DFT results

crystal	space group	system	functional	remark	result
α-cristobalite SiO2(101) surface with 4.9 single silanol groups per nm²	-	adsorbed product of the step O-H* + SiMe3Cl → O-SiMe3* + HCl, coverage 0.61 per nm²	r2SCAN on r2SCAN+rVV10 geometries	the product may have lower forms	change in vacuum level on adsorption (after minus before) -0.27 eV
OsSi	Pm-3m, no. 221	Os on the Si site	r²SCAN	-	relaxation volume V_rel calculated with a supercell of 108 lattice sites 5.6 Å3; Bader charge of the Os antisite atom 0.04 e; magnetic moment of the osmium antisite defect atom 0.79 μ_B
gas-phase reaction ScCp2(OMe) → ScCp2 + OMe	-	-	PBE0-D3(BJ)	-	d(Sc-O) to the leaving ligand in the reactant 1.887 Å; total Wiberg-Mayer bond order to the dissociating ligand 0.91; relaxed force constant of the breaking bond 269 N/m; net Bader charge on the leaving group in the reactant -0.69 e; electronic dissociation energy to unrelaxed fragments 459 kJ/mol
the reaction CH3C(C)C(CH2)CH2* → CH2CCH2* + CH3CC* on Al-terminated RuAl(100)	-	-	harmonic transition-state theory on optB88-vdW//rev-vdW-DF2	the same calculation in rev-vdW-DF2 missed its lab check on barriers	log10 k_fwd (s⁻¹) at 200 °C -2.3; log10 k_fwd (s⁻¹) at 300 °C 0.5; log10 k_fwd (s⁻¹) at 400 °C 2.5; log10(k_rev/s⁻¹) at 300 °C, per site at unit coverages 2.6
the gas-phase dissociative ionization e⁻ + Ru(allyl) → Ru⁺ + allyl + 2 e⁻	-	-	r2SCAN-D4//ωB97X-D3(BJ)	not checked against measurements; an atom's spin-orbit lowering may be too small	reaction threshold energy from thermochemistry at 0 K 10.17 eV
clean Ru(0001) surface	-	surface Ru atom (bonded to H and 9 Ru; level with the adsorbate-free surface's top heavy atom; one of 6 alike) beside the adsorbed product of the step SiH3* → SiH2* + H* (earlier: SiH4 dissociates at its bond to H), coverage 0.99 per nm²	r2SCAN ΔSCF on r2SCAN+rVV10 geometries	its lab check passed, but had no case like this; the product may have lower forms	Ru 3d5/2 core-electron binding energy (CEBE) from E_F on a scale anchored to one measured line 279.70 eV; Ru 3d5/2 relative binding energy (substrate line set to zero) -0.30 eV; initial-state contribution to the Ru 3d5/2 core-level shift relative to the substrate peak -0.23 eV; final-state (screening) contribution to the Ru 3d5/2 binding energy shift from the substrate line -0.07 eV
CoSi2	-	open [11-2] step on the (111) surface, fluorite structure, unreconstructed, terrace ending in a whole Si-Co-Si layer, one layer high, from the vicinal (132) surface with terraces 7.5 Å wide, third lowest-energy edge termination in PBEsol at midway chemical potentials, whose least coordinated atom is Co with 4 neighbours, with 1 fewer Si atom per period than the crystal and its terraces would have, mean over the Co atoms with 7 neighbours within 2.76 Å	PBEsol	-	displacement u_⊥ from the bulk lattice site (normal to the vicinal plane, positive outwards) 0.05 Å; mean bond strain with respect to the bulk crystal -0.2 %; occupied d-band center relative to the Fermi level -2.19 eV
Al0.75Sc0.25N in the NaCl (B1) structure containing 8.33% boron on the metal sites	-	stress-free, one quasi-random Al32Sc12B4N48 cell	r²SCAN	not checked against measurements	a lattice parameter 4.188 Å
2 H added to a Ga vacancy near the interface of a-HfO2 deposited on a-InGa3Zn2O8	-	3.0 Å into the amorphous InGa3Zn2O8 from interface 1	HISS	one site in one model; the passivant doesn't stay bonded at the defect; includes a wider rearrangement of the stack; an unsure charge correction; the same calculation in HSE06 missed its lab check	(+2/-1) charge transition level above the VBM of amorphous InGa3Zn2O8 2.32 eV
rutile TiO2 with 1 Be_Ti and 1 V_O per 12-f.u. cell	-	lowest arrangement found, stress-free, space group P1	LDA	not checked against measurements	computed energy band gap 2.00 eV
layered hexagonal GaN alloyed with Ca and Si (16.7% and 16.7% of the cation sublattice, respectively), flat layers imposed	-	stress-free, one quasi-random Ga32Ca8Si8N48 cell	r²SCAN	not checked against measurements	energy difference from the wurtzite phase, E − E_wurtzite 417.5 meV per formula unit
a free-standing (111) film of 5 cation layers cut from monoclinic (P21/c) HfO2	-	1×2 cell, bare	r2SCAN+rVV10	not checked against measurements	average bond length d_avg of surface O coordinated to 2 metal atoms 1.99 Å; mean net Bader charge of surface O coordinated to 2 metal atoms -1.26 e; average bond length d_avg of surface O coordinated to 3 metal atoms 2.14 Å; mean net Bader charge of surface O coordinated to 3 metal atoms -1.33 e; average bond length d_avg of surface O coordinated to 4 metal atoms 2.20 Å; mean net Bader charge of surface O coordinated to 4 metal atoms -1.34 e